Simulation summary

| formula | method | remark | result |
|---|---|---|---|
| a single Al adatom on Cu(100) under 3% of biaxial compression | transition-state theory on RPBE with r²SCAN+rVV10's prefactor | not checked against measurements; the prefactor is assumed, and may be tenfold off | rate per path of exchange with a surface atom (25 °C) 72 s⁻¹; rate per path of exchange with a surface atom (100 °C) 11000 s⁻¹; rate per path of exchange with a surface atom (250 °C) 3.7e+06 s⁻¹; rate per path of exchange with a surface atom (400 °C) 9.1e+07 s⁻¹ |
| single Ta atom adsorbed on the Al(111) surface at a biaxial tensile strain of 1.5% | transition-state theory on PBEsol with r²SCAN+rVV10's prefactor | not checked against measurements; the adatom is metastable, as it's lower once it enters or rearranges the surface; the prefactor is assumed, and may be tenfold off | rate per path of exchange with a surface atom (25 °C) 2.4e+10 s⁻¹; rate per path of exchange with a surface atom (100 °C) 5.9e+10 s⁻¹ |
| a single Cu adatom on one layer of pseudomorphic Ru on W(110) | transition-state theory on PBEsol | not checked against measurements; the clean slab's structure differs between functionals; the added element's arrangement is assumed; the prefactor is assumed, and may be tenfold off | rate per path of exchange with a surface atom (25 °C) 3.1e-05 s⁻¹; rate per path of exchange with a surface atom (100 °C) 0.085 s⁻¹; rate per path of exchange with a surface atom (250 °C) 710 s⁻¹; rate per path of exchange with a surface atom (400 °C) 110000 s⁻¹ |
| a single Al adatom on Pd(100) | transition-state theory on r²SCAN+rVV10 with PBEsol's prefactor | this method missed its lab check on barriers; the slab's magnetism may be an artefact; the prefactor is assumed, and may be tenfold off | rate per path of exchange with a surface atom (25 °C) 580 s⁻¹; rate per path of exchange with a surface atom (100 °C) 64000 s⁻¹; rate per path of exchange with a surface atom (250 °C) 1.3e+07 s⁻¹; rate per path of exchange with a surface atom (400 °C) 2.6e+08 s⁻¹ |
| lone Ta adatom on 3% biaxially compressed Au(111) | transition-state theory on r²SCAN+rVV10 | not checked against measurements; the adatom is only metastable, as it can enter the surface; the adatom is metastable, as it's lower once it enters or rearranges the surface; functionals disagree on its spin; the prefactor is assumed, and may be tenfold off | rate per path of exchange with a surface atom (25 °C) 1.6e+11 s⁻¹ |
| a single Ge adatom on Ta(100) | transition-state theory on r²SCAN+rVV10 | this method missed its lab check on barriers; the prefactor is assumed, and may be tenfold off | rate per path of exchange with a surface atom (25 °C) 1e-30 s⁻¹; rate per path of exchange with a surface atom (100 °C) 3.8e-22 s⁻¹; rate per path of exchange with a surface atom (250 °C) 2.3e-12 s⁻¹; rate per path of exchange with a surface atom (400 °C) 6e-07 s⁻¹ |